DFT results

KGa3 in I-4m2, gap: HSE06, wavelength: 1550, thickness: 500 by an independent-particle absorption spectrum (r²SCAN, shifted to HSE06's gap) (remark: on HSE06's gap) -> real part of the complex refractive index at 1550 nm 5.89, birefringence (λ = 1550 nm) 1.126